Simulation summary

the reaction (CH3)3CNH2* → CH3C(CH2)(CH3)NH2* + H* on Ir(111) precovered with 1.9 (MeCp) per nm², 1.61 nm² cell | harmonic transition-state theory on RPBE//rev-vdW-DF2 (remark: any barrier to entering the layer is left out; may be too fast, as any rise to the separated fragments isn't counted) | log10 of the reactive sticking coefficient at 300 °C, neglecting site blocking by the layer: -16.5
Si (silicon) (space group Fd-3m), Ni substituting for Si at the vacancy-type Frank partial dislocation, Burgers vector 1/3⟨111⟩, line along ⟨110⟩, fault plane (111), core structure: 5/7 ring, with every atom fourfold, one defect per 15.4 Å of line | dielectric-dependent r2SCAN hybrid on r2SCAN geometries (remark: the same calculation in r2SCAN missed its lab check) | defect–dislocation binding energy at midgap EF, q = 0 at the core and q = -1 in the bulk, positive for attraction: 1.98 eV
interstitial-type H defect near the interface of an orthorhombic Hf0.5Zr0.5O2(100) layer on non-crystalline Al2O3, host a-Al2O3, depth from interface 1: 3.6 Å, bonded neighbors: 1 O at q = +1, 2 Al at q = -1 | DFT-HSE06 (remark: one site in one model) | total spin magnetisation in charge state 0: 1 Bohr magnetons | IAO charge of the H atom, charge state 0: 0.04 e | largest Hirshfeld-projected spin on any one atom, an H atom, charge state 0: 0.40 Bohr magnetons
GaP (gallium phosphide) (space group F-43m), O_P at the P core of the Lomer edge dislocation, Burgers vector 1/2⟨110⟩, line along ⟨110⟩, glide plane (001), core structure: 5/7 ring, one defect per 15.4 Å of line | dielectric-dependent r2SCAN hybrid on r2SCAN geometries (remark: the same calculation in r2SCAN missed its lab check in Si; includes the potential of a charged line, which depends on the cell; the crystal between the cell's cores is strongly sheared) | defect–dislocation binding energy at midgap EF, q = -1 at the core and q = +1 in the bulk, positive for attraction: 1.77 eV
4H-silicon carbide (space group P6_3mc), titanium–beryllium complex (Ti_{Si}–Be_{Si}), 4H polytype, charge 0, spin 1, on the hexagonal site of Si and the quasi-cubic site of Si, about Cs symmetry, nucleus: Ti with 4 C at 1.99 to 2.06 Å, part of the defect, 4.33 Å from the atom with the most spin | PBEsol on HSE06 geometries (remark: not checked against measurements) | quadrupole coupling constant eQV_zz/h for titanium-47: 16.7 MHz
Si2N2O glass, reaction Si-N + H2S → Si-SH + H-N of one molecule with one Si-N bond, for one typical Si–N bond of length 1.69 Å, Si bound to 3 N and 1 O, departing N bound to 3 Si, Si–N–Si angles of 121° and 139° to this bond | PBE0-D3(BJ) on r2SCAN+rVV10 geometries (remark: a learned potential made the glass; the attacked bond doesn't fully break) | theoretical HOMO–LUMO gap of the transition-state cell at Γ: 5.29 eV | theoretical Eg(Γ) of the product cell: 5.32 eV
layered hexagonal (held flat) Al0.67Sc0.33N with Zn on 4.17% of the cation sites and O on 4.17% of the anion sites, stress-free, one quasi-random Al30Sc16Zn2N46O2 cell | HSE06 on r2SCAN+rVV10 geometries (remark: not checked against measurements) | valence-band maximum relative to that of the wurtzite phase, aligned at the anions: 1.05 eV | CBM offset from the wurtzite phase with alignment at the anions: -0.47 eV
CH3C(CH2)NCHCH on the Ni/Si-terminated NiSi(010) surface (b < a < c setting) | rev-vdW-DF2 | net adsorbate charge (Bader partitioning of the electron density): -1.54 e | adsorbate-induced work function change, one adsorbate per 1.16 nm²: -1.13 eV | highest-frequency harmonic mode of the adsorbate: 3052 cm⁻¹
gaseous Ge(NCO)4, name: tetrakis(isocyanato)germane | binary-encounter-Bethe (BEB) theory on G0W0 levels//ωB97X-D3(BJ) (remark: not checked against measurements) | electron collisional ionisation rate coefficient in a Maxwellian plasma with kT_e = 2 eV: 1.7e-16 m³/s | electron collisional ionisation rate coefficient in a Maxwellian plasma with kT_e = 3 eV: 1.9e-15 m³/s | electron collisional ionisation rate coefficient in a Maxwellian plasma with kT_e = 5 eV: 1.6e-14 m³/s | electron collisional ionisation rate coefficient in a Maxwellian plasma with kT_e = 10 eV: 1.1e-13 m³/s
amorphous Ga-Zn mixed oxide with a molar Ga-to-Zn ratio of 2:1, O atom (bonded to 3 Ga; 1.93 Å from the defect) at interstitial H (charge +1; as a hydroxyl; nearest metals Zn at 2.3 Å, Ga at 2.4 Å, Ga at 2.9 Å, Zn at 3.0 Å and Ga at 3.1 Å) | DFT-r2SCAN (remark: not checked against measurements; a learned potential made the glass; includes a lasting rearrangement of the glass; without the cell's charged background, about 0.2 eV higher per unit of positive charge; with the core hole its sign may differ) | O 1s XPS binding energy shift (initial-state approximation) referenced to the mean of all O sites in the defect-free film: 0.90 eV | initial-state O 1s core-level shift (CLS) from the same atom's binding energy in the pristine structure: 0.23 eV
OSG (SiCOH) with one methyl group per Si atom (modeled as Si22C22O33H66), one Kr atom, site of lowest insertion energy in one supercell, nearest atom of the unperturbed glass 2.84 Å from its center, tightest contact Kr–H 2.95 Å, thermal motion neglected | r2SCAN+rVV10 (remark: the glass is a bond-switching model) | net charge on the Kr atom by Bader partitioning: 0.00 e | max. atomic displ. (host atoms): 0.23 angstrom | glass strain energy: 0.01 eV
HfO2 (space group Pca21), Sr on Hf's site, net spin 0 μB at charge 0 and 1 μB at charge -1 | DD-r2SCAN (remark: a lower electronic state was found; one charge is never the lowest (negative U); from an extrapolated curve; such values missed their lab check) | Franck–Condon relaxation energy in charge state -1 after a vertical transition from charge state 0: 4.43 eV | mean number of phonons emitted (Huang–Rhys factor) on relaxing in charge state -1 from the charge 0 geometry: 170
(101) face of alpha-cristobalite SiO2 carrying 4.9 hydroxyls per square nanometre as single silanols, N atom (in C6H19N3OTa; bonded to 2 C and Ta; N-C 1.46 Å, N-Ta 1.98 Å; one of 2 alike) of the adsorbed product of the step O-Ta(NMe2)4* + H2O → O-Ta(NMe2)3(OH)* + HNMe2 (earlier: Ta(NMe2)5 binds at O-H and loses NMe2 as HNMe2), coverage 0.61 × 10¹⁴ cm⁻² | PBEsol ΔSCF on r2SCAN+rVV10 geometries (remark: not checked against measurements; the product may have lower forms) | ΔBE(N 1s) referenced to N with 2 C neighbors and one Ta neighbor in gaseous Ta(NMe2)5, 5-atom average: 1.12 eV
a free-standing (100) film of 6 cation layers cut from rutile (P42/mnm) SnO2, 2×1 cell, with 1 × (3 O replaced by 2 N) on each face per 30 Å² cell | one-shot HSE06 on r2SCAN+rVV10 orbitals and geometries (remark: not checked against measurements; the k-mesh can miss a band edge) | mean electron affinity χ of the two faces, referenced to the bulk conduction band minimum: 4.95 eV
rhombohedral Sb2Te3 (space group R-3m), Pt on Sb's site | r2SCAN+rVV10 with HSE06 band edges (remark: a lower state may be missing; a further charge may be stable; this method missed its lab check) | lowest stable charge state: -1 e
bare GaAs (110) substrate, intact adsorbed N2H4, coverage 0.74 × 10¹⁴ cm⁻² | r2SCAN on r2SCAN+rVV10 geometries | adsorbate-induced vacuum level shift relative to the adsorbate-free surface: -0.43 eV
reaction in which water breaks the Si-F bond of aqueous Si(OH)3-F, neat H₂O, associative path, 2 added explicit H₂O | ωB97M-V/SMD//B3LYP-D4 (remark: this method missed its lab check) | gas-phase electronic term ΔE‡_gas of the Gibbs energy of activation at 25 °C: 13.0 kJ/mol | implicit-solvent correction to the activation free energy at 25 °C: 3.5 kJ/mol | zero-point energy contribution to the Gibbs free energy of activation at 25 °C: 12.0 kJ/mol | ΔH‡_thermal (25 °C, excl. ZPE): -8.1 kJ/mol | entropy correction (-TΔS) to the Gibbs activation energy at 25 °C: 57.6 kJ/mol
the gas-phase protolysis IrCl3 + HCOOH → Ir(HCOO)Cl2 + HCl | CCSD(T)//ωB97X-D3(BJ) (remark: the same calculation in ωB97M-V missed its lab check on activation energies; strong spin-orbit coupling is left out; its basis overbinds saddles with such heavy atoms, so the barrier is probably too low) | H(TS) − H(separated reactants) at 298 K on the triplet (S = 1) surface: -1.6 kJ/mol
bare cubic TaN(100), distorted, surface Ta atom (bonded to 5 N, and to O of the adsorbate; 0.7 Å below the adsorbate-free surface's top heavy atom; one of 2 alike) beside intact adsorbed W(CO)6, coverage 0.65 per nm² | r2SCAN ΔSCF on r2SCAN+rVV10 geometries (remark: its lab check passed, but had no case like this; the thin slab distorts; the surface is metastable, as it has a lower form; a lower magnetic state wasn't used; the slab is probably too thin, so it may be 0.4 eV off; its calibration, in a metal, may not carry over) | Ta 4f7/2 core-level binding energy relative to EF (calibrated against one experimental peak): 24.10 eV
(OH + H)/Si0.5Ge0.5(100) (one Si–OH and one Ge–H per dimer, alternate sides of the row), etch step (*Ge)2(*GeH)Si(OH) + HF(g) + HF(g) → (*Ge)2SiF(OH) + *GeH2 + HF(g) (HF breaking the Si-Ge dimer bond, with a second HF as the proton's relay), at the Si atom initially bonded to one O (1.66 Å) and three Ge (2.39, 2.39, 2.46 Å), 2.46 Å bond cleaved, 1.22 nm² surface cell | RPBE//r2SCAN+rVV10 (remark: r2SCAN+rVV10 missed its lab check on barriers; a higher saddle may lie on the way; one random arrangement of the alloy) | forward barrier from the adsorbed state: 1.42 eV | ΔE‡ measured from the separated reactants: 0.77 eV | reverse barrier height measured from the adsorbed product state: 1.73 eV
amorphous Ta2O5, reaction Ta-O + CH3OH → Ta-OCH3 + H-O of one molecule with one Ta-O bond, at one 1.84 Å bond picked as typical, with the attacked Ta bonded to 6 O, and the leaving O to 2 Ta at an angle of 145° to the bond | r2SCAN on r2SCAN+rVV10 geometries (remark: barely checked against measurements; a learned potential made the glass; other bonds change too; probably about 0.2 eV too low, to judge by coupled cluster on molecules; the search is unsure in glasses with a metal; the attacked bond doesn't fully break; includes a lasting rearrangement of the glass; a higher saddle may lie on the way; the search may have missed a lower form) | barrier height ΔE‡ relative to the infinitely separated molecule and glass: 2.34 eV
vapor-phase conversion of Rh(CH2CHCH2)3 and Zn(C2H5)2 into Rh(CH2CHCH2)2(C2H5) and Zn(CH2CHCH2)(C2H5) by exchange of ligands | r2SCAN-D4//ωB97X-D3(BJ) (remark: not checked against measurements; the saddle lies below the separated products; part of the path wasn't followed, so the barrier may be higher; a lower saddle may exist) | activation enthalpy at 298 K relative to the separated reactants on the singlet surface: 32.4 kJ/mol
diamond (carbon), oxygen–oxygen complex (O_{C}–O_{C}), charge -1, spin 1/2, about Cs symmetry, nucleus: O with 2 C at 1.38 Å, part of the defect, 2.04 Å from the atom with the most spin | r2SCAN on HSE06 geometries (remark: in a test radical the isotropic part was over 25% off the all-electron value) | a_iso(¹⁷O): -153 MHz | anisotropic part b of the ¹⁷O hyperfine interaction (A∥ = a_iso + 2b): -15.4 MHz
interfacial N dangling bond backed by three Ga, with F added, in SiO2 on the polar faces of GaN, interface 2 (SiO2 on N-polar GaN(000-1)), 1.1 Å into the GaN | DFT-HSE06 (remark: one site in one model; the passivant doesn't stay bonded at the defect; the defect moves or rebonds away from this site) | total spin magnetisation in charge state -2: 0.00 Bohr magnetons | closest-neighbor bond length of the F atom, to Si, charge state -2: 1.766 angstrom | IAO charge of the F atom, charge state -2: -0.53 e
As dangling bond (back-bonds to one As, one Ga and one In) near Al2O3 on In0.5Ga0.5As(001) with an As-terminated surface, 1.4 Å into the In0.5Ga0.5As from interface 2, the lower As-terminated (001) face of In0.5Ga0.5As against Al2O3, total charge 0, reaction: among the atoms of As-Cl + H2O, a step that breaks As-Cl, Al-O, Al-O and O-H and forms As-O, O-H, O-Al, Al-Cl and Al-O | r2SCAN+rVV10 (remark: one path at one site in one model; a more direct path may be much lower; an end point may not be fully relaxed; the climb out of an intermediate well exceeds this barrier; more than one step, with one saddle converged; not checked against measurements) | activation energy of the reverse reaction: 0.44 eV
slab model of the monoclinic ZrO2 (001) surface (P21/c, free-standing, 6 cation layers), 2×1 cell, bare, 1 Si_Zr per 54 Å² cell, dopants in the second cation layer | r2SCAN on r2SCAN+rVV10 geometries (remark: the same calculation in r2SCAN+rVV10 missed its lab check; the doped film is only metastable with the dopants in the middle) | segregation energy relative to the film center (negative = favorable): -0.473 eV per Si
amorphous In-Zn oxide (In:Zn = 5:1), O atom (bonded to 4 In; 1.77 Å from the defect) at interstitial H (charge -1; as a hydroxyl; nearest metals Zn at 2.5 Å, In at 2.6 Å, In at 2.6 Å, In at 2.7 Å and In at 3.1 Å) | DFT-r2SCAN (remark: not checked against measurements; a learned potential made the glass; it may ionize in a larger cell; metals trap two of the electrons, and in HSE06 such forms are almost never as stable as charge +1; includes a lasting rearrangement of the glass; without the cell's charged background, about 0.2 eV higher per unit of positive charge; with the core hole its sign may differ) | O 1s XPS binding energy shift (initial-state approximation) referenced to the mean of all O sites in the defect-free film: 0.24 eV | initial-state O 1s core-level shift (CLS) from the same atom's binding energy in the pristine structure: 0.06 eV
freestanding Hf0.5Zr0.5O2 membrane with (100) faces and 6 cation layers, derived from the antipolar orthorhombic Pbca polymorph, 2 HCl adsorbed on each side of the slab per 27 Å² cell, Hf and Zr on alternating planes, indexed to a 10.0 × 5.2 × 5.1 Å bulk cell | r2SCAN+rVV10 (remark: not checked against measurements; sensitive to the arrangement of H; the k-mesh can miss a band edge) | ionisation energy I (mean of top and bottom faces): 8.05 eV | mean of the top- and bottom-surface EAs: 4.29 eV | theoretical energy gap (counting any surface states): 3.77 eV
GeCl2(OCH3)2 + CH3OH → GeCl(OCH3)3 + HCl TS (protolysis, gas phase), singlet reaction channel | ωB97X-D3(BJ) | r(Ge–Cl) for the bond being broken: 2.82 angstrom | Mayer bond index of the breaking Ge···Cl bond: 0.37 | r(H–O) for the bond being broken: 1.10 angstrom | Mayer bond index of the breaking H···O bond: 0.59 | length of the forming Ge–O bond: 1.87 angstrom | Mayer bond index for the forming Ge-O bond: 0.73
Ge4S3Se (space group P-1), bromine atom occupying a sulfur lattice site, ordered alloy, Wyckoff position 2i, CN = 3 (Ge), d_avg = 2.44 Å, Δμ = 0 relative to the pure elements | r2SCAN+rVV10 with HSE06 band edges (remark: not checked against measurements) | defect formation energy at mid-gap: 0.59 eV | ground-state defect charge for EF − EV = Eg/2: 1 e
amorphous In-Ga oxide (In:Ga = 1:5), In atom (bonded to 6 O; to 5 O without the defect; 3.96 Å from the defect) at interstitial H (charge +1; as a hydroxyl; nearest metals Ga at 2.5 Å, In at 2.6 Å, Ga at 2.6 Å, Ga at 2.7 Å and In at 2.8 Å) | DFT-r2SCAN (remark: such values missed their lab check, which had only other elements; a learned potential made the glass) | ¹¹⁵In quadrupolar coupling constant C_Q: 274 MHz | electric field gradient asymmetry parameter: 0.54
reaction Ru(C2H5)Cp(CO)2* → RuCp(CO)2* + C2H5* on Ru(0001) precovered with 5.0 C2H5 per nm², 1.59 nm² surface supercell | r2SCAN+rVV10//rev-vdW-DF2 (remark: the same calculation in rev-vdW-DF2 missed its lab check on clean surfaces' barriers; the layer rearranges into a higher form than its reference, and a lower one may exist; the search may have missed a lower arrangement of the layer; it binds differently on the clean surface) | ΔEa,app (covered − clean), with gas-phase reference states: 2.04 eV